Computed values

ScCuTe2 (P3m1), (11-20) surface, 8.5 Å film | HSE03 | calculated Eg 1.62 eV
tetragonal ordered Sc0.5Al0.5N (001) surface (No. 141), 4.2 Å film | PBE | calculated Eg 1.18 eV